Within r2SCAN, an O atom (bonded to 1 In, 1 Ga and 1 Zn; 3.52 Å from the defect) at an O vacancy (charge 0; the missing O was bonded to 2 In and 1 Zn; nearest metals Zn at 1.7 Å, In at 1.8 Å, In at 2.3 Å, Ga at 3.2 Å and Ga at 3.2 Å) in amorphous phase of InGaZnO4 (270 K/ps quench) (remark: such values missed their lab check; a learned potential made the glass) is found to have an oxygen-17 quadrupolar coupling C_Q of 5.39 MHz and a ηQ of 0.42.
Within ωB97X-D3(BJ), gaseous ZnCl2 (name: zinc dichloride) is found to have a harmonic normal-mode frequency no. 1 of 4 counted from the lowest of 107 1/cm, a harmonic normal-mode frequency no. 2 of 4 counted from the lowest of 107 1/cm, a harmonic normal-mode frequency no. 3 of 4 counted from the lowest of 362 1/cm and a harmonic normal-mode frequency no. 4 of 4 counted from the lowest of 517 1/cm.
Within HSE06, N on F's site in CaF2 [Fm-3m] (remark: the carriers may be the host's own; a charge may not be stable; the host's gap may be too narrow) is found to have a transition level ε(3+/2+) measured from the VBM of 1.73 eV and a transition level ε(3+/2+) measured down from the CBM of 7.71 eV.
Within r2SCAN-D4//ωB97X-D3(BJ), gaseous Sn(allyl) (name: (allyl)tin) (remark: not checked against measurements) is found to have a first vertical ionization energy of 6.53 eV, an adiabatic IE of 6.49 eV, an E(neutral) − E(anion) with both at the neutral equilibrium geometry of 0.31 eV, an AEA with rearrangement upon electron attachment of 0.76 eV and a vertical detachment energy of the rearranged anion of 1.29 eV.
the bond-breaking step that turns adsorbed AlH2F into adsorbed AlH2 plus fluorine adatom on Al/Ni-terminated NiAl(110) was studied in harmonic transition-state theory on optB88-vdW//rev-vdW-DF2 (remark: the same calculation in rev-vdW-DF2 missed its lab check on barriers), where its lg(k_fwd/s⁻¹) at 200 °C equals 5.0, its lg(k_fwd/s⁻¹) at 300 °C equals 6.5, its lg(k_fwd/s⁻¹) at 400 °C equals 7.5, its log10 of the backward rate constant in site⁻¹ s⁻¹ at 300 °C and unit coverages equals 12.4 and its common logarithm of the reaction probability per molecule striking the surface from the gas at 300 °C equals 0.0.
the gas-phase reaction MoF6 + Si(NH2)(OSiH3)3 → Mo(NH2)F5 + SiF(OSiH3)3 (second reactant: a molecular model of an amino group on oxide; surface modeled: silicon oxynitride) was studied in PBE0-D3(BJ)//ωB97X-D3(BJ) (remark: not checked against measurements), where its activation enthalpy ΔH‡ at 298 K for the singlet pathway from isolated reactants equals 14.9 kJ mol⁻¹.
Within scalar-relativistic Hartree-Fock, an isolated Fe⁰–Rb⁰ atom pair (lowest-energy state found, with respect to the isolated atoms) (remark: not checked against measurements) is found to have an interaction energy at a separation of 1.2 Å of 52.83 eV, an interaction energy at a separation of 1.3 Å of 37.07 eV, an interaction energy at a separation of 1.4 Å of 26.19 eV, an interaction energy at a separation of 1.5 Å of 18.91 eV, an interaction energy at a separation of 1.6 Å of 13.90 eV and an interaction energy at a separation of 1.8 Å of 8.117 eV.
gaseous TiCl(NMe2) (name: chloro(dimethylamido)titanium) was studied in B2GP-PLYP-D3(BJ)//ωB97X-D3(BJ) (remark: not checked against measurements; spin-contaminated), where its E(neutral) − E(anion) with both at the neutral equilibrium geometry equals 0.40 eV.
dissociative ionization of gaseous HNCO into NCO + H⁺ + 2 e⁻ by electron impact (parent molecule: isocyanic acid) was studied in ωB97M-V//ωB97X-D3(BJ), where its thermochemical onset at 0 K equals 18.15 eV.
MoCl5 adsorbed on a full inhibitor layer of butylphosphonic acid (bound by BuPO3H2 + H* → PC4H10O3* + H2; 5.1 per nm²) on 2×1-reconstructed Si(100) with both atoms of each dimer terminated by one H apiece (1.18 nm² periodic slab model) was studied in transition-state theory on HSE06-D3(BJ)//r2SCAN+rVV10 (remark: not checked against measurements; its electronic state is in doubt; with estimated vibrations), where its activation energy for molecular desorption from the Arrhenius equation at 400 °C equals 0.54 eV, its log10 of the molecular desorption rate constant in s⁻¹ at 250 °C equals 11.3, its log10 of the molecular desorption rate constant in s⁻¹ at 400 °C equals 12.5 and its log10 of the molecular desorption rate constant in s⁻¹ at 550 °C equals 13.2.
HfI4 adsorbed on a full inhibitor layer of acetic acid (bound by AcOH + OH* → C2H3O2* + H2O; 3.4 per nm²) on a-SiO2 with an OH site density of 4.1 sites/nm² (at a gas pressure of 10 Pa, in a 1.45 nm² simulation cell) was studied in transition-state theory on ωB97M-V//r2SCAN+rVV10 (remark: not checked against measurements; one patch of a glass that a learned potential made; the slab has a lower form; with estimated vibrations), where its base-10 logarithm of the equilibrium fractional coverage of the intact adsorbate at 250 °C, without reactions equals 0.0.
Within r2SCAN, the Na_i defect in Al7BN8 [Cm, #8] (alloy with an ordered atomic arrangement) (remark: this charge state isn't settled) is found to have a Bader charge on Na for defect charge state q = -1 of 0.80 e.
a free-standing (-111) film of 6 cation layers cut from monoclinic (P21/c) ZrO2 (bare) was studied in r2SCAN+rVV10 (remark: not checked against measurements), where its surface excess stress parallel to the cell edge of length 6.76 Å (positive values indicate tension) equals 3.65 N/m, its diagonal component of the surface stress tensor perpendicular to the 6.76 Å lattice vector (tension taken as positive) equals 2.15 N/m and its shear surface stress abs(f12) (axis 1 along the 6.76 Å lattice vector) equals 0.17 N/m.
Within r2SCAN with HSE06 band edges, the Mo_i defect in bixbyite Dy2O3 (remark: a lower state may be missing; an unsure finite-size correction; such peaks were too low in GaN) is found to have a vertical emission energy for radiative hole capture by the +2 state of 2.05 eV.
solid Zn(tmeda)(OAc)2 (molecular solid, C2/c, 2 f.u. per primitive cell) was studied in r2SCAN+rVV10//rev-vdW-DF2 (remark: the same calculation in rev-vdW-DF2 missed its lab check on differences between like compounds; the molecule's bonding changes as it leaves the crystal), where its static energy of sublimation ΔE_sub, phonons and molecular vibrations excluded equals 142.8 kJ mol⁻¹ and its enthalpy of sublimation at 298 K, estimated as the static sublimation energy minus 2RT equals 137.8 kJ mol⁻¹.
hexagonal wurtzite Al0.67Sc0.33N having Zn on 12.5% of its cation sites and compensating vacancies on 4.17% of its N sites (σ = 0, Al26Sc16Zn6N46 SQS (one configuration), lowest path found for P reversal of 48 f.u., no constraint on the path) was studied in r2SCAN+rVV10, where its VTS per cation equals 22.35 Å³, its axial ratio c/a at the transition state equals 1.254 and its computed band gap Eg (at the transition state) equals 0.9 eV.
Within ωB97M-V//ωB97X-D3(BJ), gaseous Nb(NEt2)3 (name: tris(diethylamido)niobium) is found to have a Nb 4d character of the excess-electron orbital in the relaxed anion of 90 % and a r_rms of the extra electron's orbital in the relaxed anion of 1.5 Å.
Within optB88-vdW//rev-vdW-DF2, N2H4 adsorbed on Mo(110) precovered with 7.1 NH per nm² (1.12 nm² cell) (remark: the same calculation in rev-vdW-DF2 missed its lab check on clean surfaces; the layer has a lower arrangement that the search missed; the search may have missed a lower arrangement of the layer) is found to have a ΔE_ads (negative for stable adsorption) of -1.05 eV and a coverage-induced change in adsorption energy from the clean surface (positive if weaker) of 0.67 eV.
Within r2SCAN + Boltzmann transport, F/RhAl(110), CsCl-type substrate, F coverage of 8.0 atoms/nm² after random deposition and anneal (arithmetic mean, n = 2 samples, simulation cell 100 Å² in area) (remark: this method missed its lab check on pure metals; a wider cell would probably scatter more) is found to have a fraction of drift momentum lost in surface scattering, 1 - p (0 if specular) of 0.373, a direction-averaged (ρ − ρ_bulk)·d per surface of a thick film of 10.56 μΩ cm nm, a (ρ_film − ρ0)·t/2 for a thick film with two identical surfaces, j ∥ [001] of 12.97 μΩ cm nm and a (ρ_film − ρ0)·t/2 for a thick film with two identical surfaces, j ∥ [1-10] of 8.18 μΩ cm nm.
Within r2SCAN + one-dimensional multiphonon theory with HSE06 coupling, interstitial Ir in alpha-Al2O3 [R-3c] (net spin 1 μB at charge +2 and 0 μB at charge +1) (remark: other routes probably dominate; depends on where the coupling is taken; such values missed their lab check badly, and real capture can be far faster) is found to have a direct multiphonon electron capture cross-section at 300 K, charge state +2 of 2e-17 cm².
A Si atom (in H7NSi3; bonded to 2 H and N, and to 2 W of the surface; Si-N 1.83 Å, Si-surface W 2.51 to 2.70 Å) of reacted trisilylamine (split into H8NSi3 (on W) and H (on W)) on clean W(110) (areal coverage of 0.88 per square nanometer) was studied in r2SCAN ΔSCF on r2SCAN+rVV10 geometries (remark: its lab check passed, but had no case like this; other products may be lower), where its Si 2p3/2 core-electron binding energy (CEBE) from EF on a scale anchored to one measured line equals 100.10 eV.
Within B3LYP-D4/C-PCM with no outer waters, aqueous [Ta(O2)(OH)3(H2O)2] (distorted pentagonal bipyramidal, singlet, ligand bound by 2 O; ligand, in any protonation state: peroxide) is found to have a shortest Ta–O_lig distance of 1.975 Å, a longest bond length from Ta to the ligand's O of 1.988 Å, a shortest Ta–OH bond length of 1.953 Å, a d_max(Ta–OH) of 1.986 Å and a distance between tantalum and the coordinated water oxygen of 2.304 Å.
the hydrolysis of the Si-H bond of Si(SiH3)(SnH3)(OH)-H (SiGeSn cluster model) in water (alt. to lowest path found, associative mechanism, pure H₂O, 3 additional explicit H₂O) was studied in LC-ωPBE-D3(BJ)/SMD//B3LYP-D4 (remark: this method missed its lab check; a structure keeps a stray imaginary mode), where its Gibbs energy of activation at 25 °C taken as the largest increase from the reactants or any preceding minimum equals 113.2 kJ mol⁻¹.
Within HSE06 on r2SCAN geometries, a Zn atom (bonded to 4 O; 2.57 Å from the defect) at interstitial H (charge +1; as a hydroxyl; nearest metals Ga at 2.4 Å, Ga at 2.6 Å, Zn at 2.6 Å, Zn at 2.6 Å and Zn at 2.6 Å) in amorphous gallium-zinc oxide (1:1 Ga:Zn) (remark: such values missed their lab check; a learned potential made the glass; includes a lasting rearrangement of the glass) is found to have a nuclear quadrupole coupling constant C_Q of ⁶⁷Zn of 30.7 MHz.